DFT results

DFT-HSE06 predicts that diffusion of interstitial arsenic in AlN (path: the lowest for long-range travel, charge -1) (remark: a rival form or path lies close; not checked against measurements) has a migration volume (positive if pressure raises the barrier) of 0.8 Å³, a slope of the migration barrier with tensile biaxial strain in the (001) plane of -76 meV/%, a slope of the migration barrier with tensile strain under uniaxial stress along [100] (minimum over orientations) of -78 meV/% and a slope of the migration barrier with tensile strain under uniaxial stress along [100] (maximum over orientations) of 76 meV/%. DFT-r2SCAN gives the ruthenium–vacancy pair moving on the cobalt sublattice in CaF2-type CoSi2 (path: the lowest for long-range travel) (remark: a rival form or path lies close; not checked against measurements) a migration volume (positive if pressure raises the barrier) of 5.6 Å³, a slope of the migration barrier with tensile biaxial strain in the (001) plane (minimum over orientations) of -240 meV/%, a slope of the migration barrier with tensile biaxial strain in the (001) plane (maximum over orientations) of 75 meV/%, a slope of the migration barrier with tensile strain under uniaxial stress along [100] (minimum over orientations) of -98 meV/% and a slope of the migration barrier with tensile strain under uniaxial stress along [100] (maximum over orientations) of 99 meV/%. DFT-PBEsol gives Sc migration by the vacancy mechanism in β-Ga2O3 (space group C2/m) (path: the lowest for long-range travel along one line, on Ga's site, paired with a vacancy of Ga, charge -3) (remark: depends on the cell's size; a rival form or path lies close; not checked against measurements) a migration volume (positive if pressure raises the barrier) of 3.8 Å³, a slope of the migration barrier with tensile biaxial strain in the (001) plane of 70 meV/% and a slope of the migration barrier with tensile strain under uniaxial stress along [100] of 84 meV/%. DFT-HSE06 gives diffusion of interstitial sodium in InP (path: the lowest for long-range travel, charge +1) (remark: the same calculation in r2SCAN missed its lab check) a migration volume (positive if pressure raises the barrier) of 3.0 Å³, a slope of the migration barrier with tensile biaxial strain in the (001) plane of -12 meV/%, a slope of the migration barrier with tensile strain under uniaxial stress along [110] (minimum over orientations) of -28 meV/% and a slope of the migration barrier with tensile strain under uniaxial stress along [110] (maximum over orientations) of 17 meV/%. DFT-PBEsol predicts that V_{Ir} migration in Ir (path: a nearest-neighbour hop) (remark: this method missed its lab check) has a migration volume (positive if pressure raises the barrier) of 3.3 Å³, a slope of the migration barrier with tensile biaxial strain in the (111) plane (minimum over orientations) of -154 meV/%, a slope of the migration barrier with tensile biaxial strain in the (111) plane (maximum over orientations) of -83 meV/%, a slope of the migration barrier with tensile strain under uniaxial stress along [100] (minimum over orientations) of -194 meV/% and a slope of the migration barrier with tensile strain under uniaxial stress along [100] (maximum over orientations) of 45 meV/%. DFT-r2SCAN gives diffusion of interstitial beryllium in monoclinic ZnGaInO4 (space group P2/m, monoclinic) (with its cations ordered, path: the lowest for long-range travel along one line, charge +2) (remark: a rival form or path lies close; not checked against measurements) a migration volume (positive if pressure raises the barrier) of 2.5 Å³, a slope of the migration barrier with tensile biaxial strain in the (001) plane of -132 meV/% and a slope of the migration barrier with tensile strain under uniaxial stress along [100] of -45 meV/%. DFT-HSE06 predicts that O migration by the interstitial mechanism in 4H-SiC (space group P63mc) (path: the lowest for long-range travel within one plane, charge 0) (remark: a rival form or path lies close; not checked against measurements) has a migration volume (positive if pressure raises the barrier) of 0.3 Å³, a slope of the migration barrier with tensile biaxial strain in the (001) plane of -306 meV/%, a slope of the migration barrier with tensile strain under uniaxial stress along [100] (minimum over orientations) of -147 meV/% and a slope of the migration barrier with tensile strain under uniaxial stress along [100] (maximum over orientations) of -109 meV/%. DFT-r2SCAN gives diffusion of interstitial sulfur in Ge (path: the lowest for long-range travel, charge 0) (remark: this method missed its lab check) a migration volume (positive if pressure raises the barrier) of 4.6 Å³, a slope of the migration barrier with tensile biaxial strain in the (001) plane (minimum over orientations) of -71 meV/%, a slope of the migration barrier with tensile biaxial strain in the (001) plane (maximum over orientations) of 47 meV/%, a slope of the migration barrier with tensile strain under uniaxial stress along [110] (minimum over orientations) of -66 meV/% and a slope of the migration barrier with tensile strain under uniaxial stress along [110] (maximum over orientations) of 47 meV/%. DFT-r2SCAN predicts that the nitrogen–vacancy pair moving on the oxygen sublattice in rutile GeO2 (space group P4_2/mnm, tetragonal) (path: the lowest for long-range travel, charge +1) (remark: a rival form or path lies close; not checked against measurements) has a migration volume (positive if pressure raises the barrier) of 0.2 Å³, a slope of the migration barrier with tensile biaxial strain in the (001) plane of 41 meV/%, a slope of the migration barrier with tensile strain under uniaxial stress along [100] (minimum over orientations) of -43 meV/% and a slope of the migration barrier with tensile strain under uniaxial stress along [100] (maximum over orientations) of 64 meV/%. RPBE gives diffusion of interstitial carbon in Rh (path: the lowest for long-range travel) (remark: the same calculation in PBEsol missed its lab check) a migration volume (positive if pressure raises the barrier) of 3.2 Å³, a slope of the migration barrier with tensile biaxial strain in the (111) plane (minimum over orientations) of -216 meV/%, a slope of the migration barrier with tensile biaxial strain in the (111) plane (maximum over orientations) of -22 meV/% and a slope of the migration barrier with tensile strain under uniaxial stress along [100] of -19 meV/%. DFT-HSE06 predicts that diffusion of interstitial calcium in monoclinic ZrHfO4 (space group Pc, monoclinic) (an ordered alloy, path: the lowest for long-range travel along one line, charge +2) (remark: depends on the cell's size; a rival form or path lies close; not checked against measurements) has a migration volume (positive if pressure raises the barrier) of 2.9 Å³, a slope of the migration barrier with tensile biaxial strain in the (001) plane of -68 meV/% and a slope of the migration barrier with tensile strain under uniaxial stress along [100] of -85 meV/%. DFT-HSE06 predicts that diffusion of interstitial nitrogen in Si (path: the lowest for long-range travel, charge -1) (remark: the same calculation in r2SCAN missed its lab check) has a migration volume (positive if pressure raises the barrier) of -8.2 Å³, a slope of the migration barrier with tensile biaxial strain in the (001) plane (minimum over orientations) of -44 meV/%, a slope of the migration barrier with tensile biaxial strain in the (001) plane (maximum over orientations) of 279 meV/%, a slope of the migration barrier with tensile strain under uniaxial stress along [110] (minimum over orientations) of -21 meV/% and a slope of the migration barrier with tensile strain under uniaxial stress along [110] (maximum over orientations) of 207 meV/%. DFT-r2SCAN gives Ge migration by the interstitial mechanism in bixbyite In2O3 (space group Ia-3) (path: the lowest for long-range travel, charge +2) (remark: a rival form or path lies close; not checked against measurements) a migration volume (positive if pressure raises the barrier) of 3.6 Å³, a slope of the migration barrier with tensile biaxial strain in the (001) plane (minimum over orientations) of -82 meV/%, a slope of the migration barrier with tensile biaxial strain in the (001) plane (maximum over orientations) of 47 meV/%, a slope of the migration barrier with tensile strain under uniaxial stress along [110] (minimum over orientations) of -103 meV/% and a slope of the migration barrier with tensile strain under uniaxial stress along [110] (maximum over orientations) of 49 meV/%. DFT-PBEsol predicts that Ti migration by the vacancy mechanism in HfO2 (space group Pca21) (path: the lowest for long-range travel along one line, on Hf's site, paired with a vacancy of Hf, charge -4) (remark: a rival form or path lies close; not checked against measurements) has a migration volume (positive if pressure raises the barrier) of -4.1 Å³, a slope of the migration barrier with tensile biaxial strain in the (001) plane of 100 meV/% and a slope of the migration barrier with tensile strain under uniaxial stress along [100] of 3 meV/%. DFT-HSE06 gives the silicon–vacancy pair moving on the carbon sublattice in cubic diamond (C) (path: the lowest for long-range travel, charge -2) (remark: the same calculation in r2SCAN missed its lab check) a migration volume (positive if pressure raises the barrier) of 3.1 Å³, a slope of the migration barrier with tensile biaxial strain in the (001) plane (minimum over orientations) of -303 meV/%, a slope of the migration barrier with tensile biaxial strain in the (001) plane (maximum over orientations) of -15 meV/%, a slope of the migration barrier with tensile strain under uniaxial stress along [110] (minimum over orientations) of -314 meV/% and a slope of the migration barrier with tensile strain under uniaxial stress along [110] (maximum over orientations) of 298 meV/%. DFT-HSE06 predicts that diffusion of interstitial phosphorus in alpha-BeO (path: the lowest for long-range travel, charge -1) (remark: a rival form or path lies close; not checked against measurements) has a migration volume (positive if pressure raises the barrier) of 0.9 Å³, a slope of the migration barrier with tensile biaxial strain in the (001) plane of -73 meV/%, a slope of the migration barrier with tensile strain under uniaxial stress along [100] (minimum over orientations) of -75 meV/% and a slope of the migration barrier with tensile strain under uniaxial stress along [100] (maximum over orientations) of 12 meV/%. DFT-HSE06 predicts that the niobium–vacancy pair moving on the zirconium sublattice in monoclinic ZrO2 (space group P2_1/c, monoclinic) (path: the lowest for long-range travel along one line, charge -3) (remark: a rival form or path lies close; not checked against measurements) has a migration volume (positive if pressure raises the barrier) of 5.5 Å³, a slope of the migration barrier with tensile biaxial strain in the (001) plane of 24 meV/% and a slope of the migration barrier with tensile strain under uniaxial stress along [100] of -65 meV/%. DFT-HSE06 gives the chlorine–vacancy pair moving on the oxygen sublattice in cubic Y2O3 (space group Ia-3, cubic) (path: the lowest for long-range travel, charge +3) (remark: a rival form or path lies close; not checked against measurements) a migration volume (positive if pressure raises the barrier) of 5.8 Å³, a slope of the migration barrier with tensile biaxial strain in the (001) plane (minimum over orientations) of -152 meV/%, a slope of the migration barrier with tensile biaxial strain in the (001) plane (maximum over orientations) of 39 meV/%, a slope of the migration barrier with tensile strain under uniaxial stress along [110] (minimum over orientations) of -111 meV/% and a slope of the migration barrier with tensile strain under uniaxial stress along [110] (maximum over orientations) of 17 meV/%. DFT-PBEsol gives diffusion of interstitial arsenic in zircon (ZrSiO4) (path: the lowest for long-range travel along one line, charge -1) (remark: a rival form or path lies close; not checked against measurements) a migration volume (positive if pressure raises the barrier) of 1.6 Å³, a slope of the migration barrier with tensile biaxial strain in the (001) plane of -51 meV/% and a slope of the migration barrier with tensile strain under uniaxial stress along [100] of -24 meV/%. RPBE predicts that the nickel–vacancy pair moving on the copper sublattice in Cu (path: the lowest for long-range travel) (remark: a rival form or path lies close; the same calculation in PBEsol missed its lab check) has a migration volume (positive if pressure raises the barrier) of 1.9 Å³, a slope of the migration barrier with tensile biaxial strain in the (111) plane (minimum over orientations) of -21 meV/%, a slope of the migration barrier with tensile biaxial strain in the (111) plane (maximum over orientations) of -18 meV/%, a slope of the migration barrier with tensile strain under uniaxial stress along [100] (minimum over orientations) of -57 meV/% and a slope of the migration barrier with tensile strain under uniaxial stress along [100] (maximum over orientations) of 25 meV/%. RPBE predicts that the chromium–vacancy pair moving on the nickel sublattice in MnP-type NiSi (space group Pnma, orthorhombic) (path: the lowest for long-range travel along one line) (remark: a rival form or path lies close; not checked against measurements) has a migration volume (positive if pressure raises the barrier) of 3.0 Å³, a slope of the migration barrier with tensile biaxial strain in the (001) plane of -163 meV/% and a slope of the migration barrier with tensile strain under uniaxial stress along [100] of -125 meV/%. DFT-PBEsol gives diffusion of interstitial boron in TiN (path: the lowest for long-range travel) (remark: a rival form or path lies close; not checked against measurements) a migration volume (positive if pressure raises the barrier) of 1.9 Å³, a slope of the migration barrier with tensile biaxial strain in the (001) plane (minimum over orientations) of -161 meV/%, a slope of the migration barrier with tensile biaxial strain in the (001) plane (maximum over orientations) of -6 meV/%, a slope of the migration barrier with tensile strain under uniaxial stress along [100] (minimum over orientations) of -67 meV/% and a slope of the migration barrier with tensile strain under uniaxial stress along [100] (maximum over orientations) of 62 meV/%. DFT-r2SCAN predicts that the fluorine–vacancy pair moving on the nitrogen sublattice in theta-TaN (path: the lowest for long-range travel within one plane) (remark: a rival form or path lies close; a doubtful electronic state; not checked against measurements) has a migration volume (positive if pressure raises the barrier) of 2.9 Å³, a slope of the migration barrier with tensile biaxial strain in the (001) plane of -46 meV/%, a slope of the migration barrier with tensile strain under uniaxial stress along [100] (minimum over orientations) of -41 meV/% and a slope of the migration barrier with tensile strain under uniaxial stress along [100] (maximum over orientations) of 33 meV/%. DFT-PBEsol predicts that diffusion of interstitial boron in hcp Co (space group P6_3/mmc, hexagonal) (path: the lowest for long-range travel within one plane) (remark: the same calculation in RPBE missed its lab check) has a migration volume (positive if pressure raises the barrier) of 1.3 Å³, a slope of the migration barrier with tensile biaxial strain in the (001) plane of 51 meV/%, a slope of the migration barrier with tensile strain under uniaxial stress along [100] (minimum over orientations) of 11 meV/% and a slope of the migration barrier with tensile strain under uniaxial stress along [100] (maximum over orientations) of 17 meV/%.